Calculated properties

O interstitial in low-density amorphous InGaZnO4 (4.75 g/cm³) (site giving a peroxo group in the 0 state, bound through one O to two In at 2.17 and 2.25 Å and through the other to Zn at 2.09 Å and In at 2.16 Å) was studied in HSE06 (relaxed in HSE06) (remark: a learned potential made the glass; not checked against measurements, and a related check on crystals missed; one site in one model; includes a lasting rearrangement of the glass), where its E_c − ε(−1/0) equals 0.56 eV, its E_c − ε(−2/−1) equals 1.48 eV, its ε(−2/0) − E_v equals 1.80 eV, its ε(−1/0) − E_v equals 2.26 eV and its ε(−2/−1) − E_v equals 1.34 eV.
the N-for-O substitution in amorphous In-Ga oxide with 2 In to every 1 Ga (O site originally coordinated by Ga (1.83 Å) and two In (2.11 and 2.19 Å)) was studied in DFT (r2SCAN) (remark: a learned potential made the glass; not checked against measurements, and a related check on crystals missed; the RPA puts such levels lower in energy; one site in one model), where its E_c − ε(−1/+1) equals 0.48 eV.
Mg adsorbed on free-standing single-layer h-BN was studied in hybrid DFT (HSE06) (remark: the conduction band edge is a weakly bound state; such values missed their lab check), where its E_c − ε(0/+1) equals 4.54 eV.
N on O's site in amorphous In2O3 (at an O site originally bonded to In at 2.06 Å, In at 2.13 Å, In at 2.21 Å, In at 2.44 Å) was studied in HSE06 (relaxed in HSE06) (remark: a learned potential made the glass; not checked against measurements, and a related check on crystals missed; one site in one model), where its E_c − ε(0/+1) equals 0.03 eV, its E_c − ε(−1/0) equals 0.68 eV, its ε(−1/+1) − E_v equals 1.60 eV, its ε(0/+1) − E_v equals 1.92 eV and its ε(−1/0) − E_v equals 1.27 eV.
O_i in a-In-Ga-Zn-O (In:Ga:Zn = 4:1:1) (where the defect of charge 0 is a peroxide species, first O coordinated to Zn at 2.04 Å and In at 2.20 and 2.46 Å, second to In at 2.10 and 2.35 Å) was studied in HISS (remark: a learned potential made the glass; not checked against measurements, and a related check on crystals missed; one site in one model), where its E_c − ε(−2/0) equals 1.19 eV and its ε(−2/0) − E_v equals 1.81 eV.
Within DD-PBE0, interstitial O in amorphous In-Ga-Zn oxide (In:Ga:Zn = 2:1:3) (at a site where it rests at charge 0 as a peroxide ion, with O bonded to Zn at 1.95 Å, Zn at 1.97 Å, Zn at 2.43 Å, and O bonded to Zn at 1.95 Å, In at 2.22 Å) (remark: a learned potential made the glass; not checked against measurements, and a related check on crystals missed; one site in one model) is found to have an E_c − ε(−2/0) of 1.06 eV and an ε(−2/0) − E_v of 1.97 eV.
Within DFT (r2SCAN), interstitial O in amorphous In-Ga-Zn oxide (In:Ga:Zn = 2:1:2) (at a site where it rests at charge 0 as a peroxide ion, with O bonded to Ga at 1.88 Å, Zn at 2.01 Å, and O bonded to In at 2.12 Å, Zn at 2.16 Å, In at 2.50 Å) (remark: a learned potential made the glass; not checked against measurements, and a related check on crystals missed; the RPA puts such levels lower in energy; one site in one model) is found to have an E_c − ε(−2/0) of 0.71 eV.
Within HSE06 (relaxed in HSE06), H_i in a-In-Ga-Zn-O (In:Ga:Zn = 1:1:4) (independent structural model 5 with 156 atoms) (remark: a learned potential made the glass; not checked against measurements; the RPA puts such levels lower in energy) is found to have a (+1/-1) CTL below the CBM (minimum-energy site for each charge, hydridic H only at -1) of -0.76 eV and a (+1/-1) charge transition level below the conduction band minimum, between the most stable site of each charge state of -0.52 eV.
N on O's site in amorphous In-Ga-Zn oxide (In:Ga:Zn = 1:2:1) (at an O site originally bonded to Ga at 1.88 Å, Zn at 2.03 Å, Zn at 2.12 Å, In at 2.32 Å) was studied in hybrid DFT (HSE06) (remark: a learned potential made the glass; not checked against measurements, and a related check on crystals missed; the RPA puts such levels lower in energy; one site in one model), where its E_c − ε(−1/+1) equals 1.41 eV.
Within DFT (r2SCAN), O_i in a-In-Ga-Zn-O (In:Ga:Zn = 3:2:1) (at a site where it rests at charge 0 as a peroxide ion, with O bonded to In at 2.35 Å, In at 2.38 Å, In at 2.44 Å, and O bonded to In at 2.13 Å, In at 2.17 Å, In at 2.43 Å) (remark: a learned potential made the glass; not checked against measurements, and a related check on crystals missed; a single hole may be bound too weakly; one site in one model) is found to have an E_c − ε(−1/0) of 0.83 eV, an E_c − ε(−2/−1) of 0.79 eV, an ε(−1/0) − E_v of 0.50 eV and an ε(−2/−1) − E_v of 0.55 eV.
self-trapped holes (a peroxide at charge +2) in amorphous In-Ga-Zn oxide (In:Ga:Zn = 10:1:1) (on atoms within a few Å of an O site at the top of the valence band, originally bonded to Ga at 1.90 Å, Zn at 2.07 Å, In at 2.20 Å, In at 2.27 Å) was studied in DD-PBE0 (remark: a learned potential made the glass; not checked against measurements, and a related check on crystals missed; one site in one model), where its E_c − ε(0/+2) equals 1.23 eV and its ε(0/+2) − E_v equals 1.39 eV.
H_i in a-In-Ga-Zn-O (In:Ga:Zn = 5:1:3) (independent structural model 3 with 168 atoms) was studied in DD-PBE0 (remark: a learned potential made the glass; not checked against measurements), where its (+1/-1) CTL below the CBM (minimum-energy site for each charge, hydridic H only at -1) equals -0.99 eV and its (+1/-1) charge transition level below the conduction band minimum, between the most stable site of each charge state equals -0.77 eV.
interstitial H in non-crystalline Ga-Zn oxide of metal ratio Ga:Zn = 1:5 (sample mean) was studied in HSE06 (relaxed in HSE06) (remark: a learned potential made the glass; not checked against measurements; the RPA puts such levels lower in energy), where its (+1/-1) CTL below the CBM (minimum-energy site for each charge, hydridic H only at -1) equals -0.54 eV.
interstitial O in non-crystalline In-Ga oxide of metal ratio In:Ga = 1:5 (site that forms a peroxide in charge state 0, with one O bonded to Ga at 1.89 Å and In at 2.19 Å and the other to Ga at 1.92 and 1.99 Å) was studied in DFT (r2SCAN) (remark: a learned potential made the glass; not checked against measurements, and a related check on crystals missed; the RPA puts such levels lower in energy; one site in one model), where its E_c − ε(−2/0) equals 1.34 eV.
Within HISS, a-InGaZnO (In:Ga:Zn = 2:2:1) with one O atom replaced by N (O site, d(Ga–O) = 1.83, 1.99 Å and d(In–O) = 2.14 Å in the defect-free cell) (remark: a learned potential made the glass; not checked against measurements, and a related check on crystals missed; one site in one model) is found to have an E_c − ε(−1/+1) of 1.42 eV and an ε(−1/+1) − E_v of 1.92 eV.
Within DD-PBE0, the Cl-for-O substitution in amorphous Ga-Zn oxide with 2 Ga to every 1 Zn (O site, originally CN = 3 with r(O–Ga) = 1.86, 1.92, 2.02 Å) (remark: a learned potential made the glass; not checked against measurements; one site in one model) is found to have an E_c − ε(−1/+1) of 0.49 eV.
Within HISS, V_O in a-In-Zn-O (In:Zn = 2:1) (sample mean) (remark: a learned potential made the glass; not checked against measurements; some of its traps are shallow in r2SCAN, and may ionise in a larger cell) is found to have a (+2/0) charge transition level below the conduction band minimum, between the most stable site of each charge state of -0.29 eV.
a substitutional nitrogen impurity (N_O) in amorphous Ga2O3 (O site, originally CN = 3 with r(O–Ga) = 1.81, 1.87, 1.92 Å) was studied in DFT (r2SCAN) (remark: a learned potential made the glass; not checked against measurements, and a related check on crystals missed; the RPA puts such levels lower in energy; one site in one model), where its E_c − ε(−1/+1) equals 1.48 eV.
interstitial H in non-crystalline In-Ga oxide of metal ratio In:Ga = 1:2 (independent structural model 5 with 180 atoms) was studied in DD-PBE0 (remark: a learned potential made the glass; not checked against measurements), where its (+1/-1) CTL below the CBM (minimum-energy site for each charge, hydridic H only at -1) equals -0.24 eV and its (+1/-1) charge transition level below the conduction band minimum, between the most stable site of each charge state equals -0.01 eV.